DFT results

* ordered Ba0.75Sr0.25PtTe in C2/m: HSE06 alloy formation enthalpy from the P63/mmc parent compounds BaPtTe and SrPtTe 4.296 meV/atom